| Crystal | Case | Functional | Remark | Result |
|---|---|---|---|---|
| the gas-phase reaction GeMe3(NH2) → GeMe3 + NH2 | - | a collision-limit estimate on ωB97M-V//PBE0-D3(BJ) | not checked against measurements | upper limit of log10 k∞ (k∞ in s⁻¹) at 200 °C -22.8; upper limit of log10 k∞ (k∞ in s⁻¹) at 300 °C -15.7; upper limit of log10 k∞ (k∞ in s⁻¹) at 400 °C -10.7 |
| gas-phase reaction SeMe → Se + Me | - | a collision-limit estimate on CCSD(T)//PBE0-D3(BJ) | not checked against measurements | upper limit of log10 k∞ (k∞ in s⁻¹) at 200 °C -12.2; upper limit of log10 k∞ (k∞ in s⁻¹) at 300 °C -7.3; upper limit of log10 k∞ (k∞ in s⁻¹) at 400 °C -3.8 |
| the gas-phase reaction Cu(hfac)2(thf) → Cu(hfac)2 + THF | hfac: hexafluoroacetylacetonato, thf: tetrahydrofuran | a collision-limit estimate on PBE0-D3(BJ) | not checked against measurements | upper limit of log10 k∞ (k∞ in s⁻¹) at 200 °C 12.5 |
| the gas-phase reaction In(allyl)Cl2 → InCl2 + allyl | - | a collision-limit estimate on ωB97M(2)//PBE0-D3(BJ) | not checked against measurements | upper limit of log10 k∞ (k∞ in s⁻¹) at 200 °C -3.8; upper limit of log10 k∞ (k∞ in s⁻¹) at 300 °C 0.1; upper limit of log10 k∞ (k∞ in s⁻¹) at 400 °C 2.8 |
| gas-phase reaction Bi(tBu)3 → Bi(tBu)2 + tBu | - | a collision-limit estimate on ωB97M-V//PBE0-D3(BJ) | not checked against measurements | upper limit of log10 k∞ (k∞ in s⁻¹) at 200 °C 2.8; upper limit of log10 k∞ (k∞ in s⁻¹) at 300 °C 6.0; upper limit of log10 k∞ (k∞ in s⁻¹) at 400 °C 8.2 |
| the gas-phase reaction MoCl5(OiPr) → MoCl5 + OiPr | - | a collision-limit estimate on r²SCAN-D4//PBE0-D3(BJ) | not checked against measurements | upper limit of log10 k∞ (k∞ in s⁻¹) at 200 °C -4.6; upper limit of log10 k∞ (k∞ in s⁻¹) at 300 °C -0.3; upper limit of log10 k∞ (k∞ in s⁻¹) at 400 °C 2.7 |
| gas-phase reaction MoO2Cl2(NMe3) → MoO2Cl2 + NMe3 | - | a collision-limit estimate on r²SCAN-D4//PBE0-D3(BJ) | not checked against measurements | upper limit of log10 k∞ (k∞ in s⁻¹) at 200 °C 10.1; upper limit of log10 k∞ (k∞ in s⁻¹) at 300 °C 11.6; upper limit of log10 k∞ (k∞ in s⁻¹) at 400 °C 12.7 |
| gas-phase reaction [MgF2]2 → 2 MgF2 | - | a collision-limit estimate on ωB97M-V//PBE0-D3(BJ) | not checked against measurements | upper limit of log10 k∞ (k∞ in s⁻¹) at 200 °C -10.3; upper limit of log10 k∞ (k∞ in s⁻¹) at 300 °C -5.5; upper limit of log10 k∞ (k∞ in s⁻¹) at 400 °C -2.2 |
| gas-phase reaction RuCpEt(CO)2 → RuCp(CO)2 + Et | - | a collision-limit estimate on CCSD(T)//PBE0-D3(BJ) | not checked against measurements | upper limit of log10 k∞ (k∞ in s⁻¹) at 200 °C -5.5; upper limit of log10 k∞ (k∞ in s⁻¹) at 300 °C -1.0; upper limit of log10 k∞ (k∞ in s⁻¹) at 400 °C 2.1 |
| the gas-phase reaction InEtCl2 → InEtCl + Cl | - | a collision-limit estimate on r²SCAN-D4//PBE0-D3(BJ) | not checked against measurements | upper limit of log10 k∞ (k∞ in s⁻¹) at 200 °C -23.7; upper limit of log10 k∞ (k∞ in s⁻¹) at 300 °C -16.6; upper limit of log10 k∞ (k∞ in s⁻¹) at 400 °C -11.5 |
| the gas-phase reaction Zn(nacnac)2 → Zn(nacnac) + nacnac | nacnac: N,N'-dimethyl-2,4-pentanediiminato | a collision-limit estimate on ωB97M-V//PBE0-D3(BJ) | not checked against measurements | upper limit of log10 k∞ (k∞ in s⁻¹) at 200 °C -23.1; upper limit of log10 k∞ (k∞ in s⁻¹) at 300 °C -15.3; upper limit of log10 k∞ (k∞ in s⁻¹) at 400 °C -9.8 |
| gas-phase reaction SiBr4 → SiBr3 + Br | - | a collision-limit estimate on ωB97M-V//PBE0-D3(BJ) | not checked against measurements | upper limit of log10 k∞ (k∞ in s⁻¹) at 200 °C -22.2; upper limit of log10 k∞ (k∞ in s⁻¹) at 300 °C -15.2; upper limit of log10 k∞ (k∞ in s⁻¹) at 400 °C -10.3 |
| gas-phase reaction SnCl4(NH2Me) → SnCl4 + MeNH2 | - | a collision-limit estimate on ωB97M-V//PBE0-D3(BJ) | not checked against measurements | upper limit of log10 k∞ (k∞ in s⁻¹) at 200 °C 9.2; upper limit of log10 k∞ (k∞ in s⁻¹) at 300 °C 10.7; upper limit of log10 k∞ (k∞ in s⁻¹) at 400 °C 11.7 |
| gas-phase reaction SnMe3Br → SnMe2Br + Me | - | a collision-limit estimate on ωB97M-V//PBE0-D3(BJ) | not checked against measurements | upper limit of log10 k∞ (k∞ in s⁻¹) at 200 °C -13.2; upper limit of log10 k∞ (k∞ in s⁻¹) at 300 °C -7.6; upper limit of log10 k∞ (k∞ in s⁻¹) at 400 °C -3.7 |
| gas-phase reaction NbOBr3 → NbOBr2 + Br | - | a collision-limit estimate on ωB97M-V//PBE0-D3(BJ) | not checked against measurements | upper limit of log10 k∞ (k∞ in s⁻¹) at 200 °C -21.1; upper limit of log10 k∞ (k∞ in s⁻¹) at 300 °C -14.4; upper limit of log10 k∞ (k∞ in s⁻¹) at 400 °C -9.7 |
| gas-phase reaction GaMeCl2 → GaCl2 + Me | - | a collision-limit estimate on CCSD(T)//PBE0-D3(BJ) | not checked against measurements | upper limit of log10 k∞ (k∞ in s⁻¹) at 200 °C -17.5; upper limit of log10 k∞ (k∞ in s⁻¹) at 300 °C -11.3; upper limit of log10 k∞ (k∞ in s⁻¹) at 400 °C -7.0 |